Simulation summary

DFT-r2SCAN gives Sc2GeN [P6_3/mmc, No. 194] an elastic modulus c11 of 239 GPa, an elastic modulus c12 of 69.5 GPa, an elastic modulus c13 of 76.4 GPa, an elastic modulus c33 of 259 GPa and an elastic modulus c44 of 92.8 GPa. DFT-r2SCAN gives Ag2Rh2TiS6 [C2/m, No. 12] (remark: elastically unstable) an elastic modulus c44 of -15.9 GPa, an elastic modulus c55 of 7.4 GPa, an elastic modulus c66 of 28.6 GPa, an elastic modulus c15 of -7.6 GPa, an elastic modulus c25 of -9.1 GPa and an elastic modulus c35 of -18.1 GPa. DFT-r2SCAN predicts that Rh3PdGe4 [Pm] has an elastic modulus c11 of 316 GPa, an elastic modulus c12 of 119 GPa, an elastic modulus c13 of 123 GPa, an elastic modulus c22 of 194 GPa, an elastic modulus c23 of 136 GPa and an elastic modulus c33 of 252 GPa. DFT-r2SCAN predicts that Sr2Pt [Fm-3m, No. 225] has an elastic modulus c11 of 85.5 GPa, an elastic modulus c12 of 13.9 GPa and an elastic modulus c44 of 7.2 GPa. DFT-r2SCAN gives MnFeAlB2 [Amm2, No. 38] an elastic modulus c44 of 152 GPa, an elastic modulus c55 of 145 GPa and an elastic modulus c66 of 184 GPa. r2SCAN+U gives Fe5Sb(PO4)6 [P1] an elastic modulus c45 of -8.2 GPa, an elastic modulus c46 of -1.4 GPa and an elastic modulus c56 of 4.7 GPa. DFT-r2SCAN predicts that SrCa2Au6 [Immm] (remark: elastically unstable) has an elastic modulus c44 of 23.9 GPa, an elastic modulus c55 of -4.7 GPa and an elastic modulus c66 of 23.2 GPa. DFT-r2SCAN predicts that PdPtZn [Cmmm, No. 65] has an elastic modulus c44 of 89.4 GPa, an elastic modulus c55 of 83.5 GPa and an elastic modulus c66 of 91.2 GPa. DFT-r2SCAN gives NdRh2Si2 [I4/mmm] an elastic modulus c11 of 259 GPa, an elastic modulus c12 of 129 GPa, an elastic modulus c13 of 94.7 GPa, an elastic modulus c33 of 218 GPa, an elastic modulus c44 of 104 GPa and an elastic modulus c66 of 130 GPa. DFT-r2SCAN predicts that Hf5NiSn3 [P6_3/mcm, No. 193] has an elastic modulus c11 of 218 GPa, an elastic modulus c12 of 101 GPa, an elastic modulus c13 of 70.2 GPa, an elastic modulus c33 of 220 GPa and an elastic modulus c44 of 65.1 GPa. DFT-r2SCAN predicts that Ag2SiF6 [C2/m, No. 12] has an elastic modulus c46 of -1.3 GPa. DFT-r2SCAN gives Sc6AsN2S3 [C2/m, No. 12] an elastic modulus c46 of -6.9 GPa. DFT-r2SCAN predicts that CaNb4O8 [Cm, No. 8] has an elastic modulus c44 of 98.1 GPa, an elastic modulus c55 of 108 GPa, an elastic modulus c66 of 101 GPa, an elastic modulus c15 of -30.2 GPa, an elastic modulus c25 of -11.6 GPa and an elastic modulus c35 of -27.5 GPa. DFT-r2SCAN predicts that ScAgGe2 [P4/mmm] has an elastic modulus c11 of 112 GPa, an elastic modulus c12 of 91.1 GPa, an elastic modulus c13 of 67.1 GPa, an elastic modulus c33 of 155 GPa, an elastic modulus c44 of 22.6 GPa and an elastic modulus c66 of 37.7 GPa. DFT-r2SCAN predicts that CaY2IrO6 [P2_1/c, No. 14] has an elastic modulus c11 of 243 GPa, an elastic modulus c12 of 130 GPa, an elastic modulus c13 of 101 GPa, an elastic modulus c22 of 261 GPa, an elastic modulus c23 of 119 GPa and an elastic modulus c33 of 173 GPa. DFT-r2SCAN predicts that Mg2FeCuGa4 [Amm2, No. 38] has an elastic modulus c11 of 122 GPa, an elastic modulus c12 of 68.5 GPa, an elastic modulus c13 of 65.1 GPa, an elastic modulus c22 of 139 GPa, an elastic modulus c23 of 40.7 GPa and an elastic modulus c33 of 138 GPa.